{"compound": "MoN", "space_group": "I4/mmm", "method": "rSCAN", "remark": "doubtful: it includes the strain energy of another functional's geometry", "energy relative to the NiAs type structure [meV/atom]": 236.9}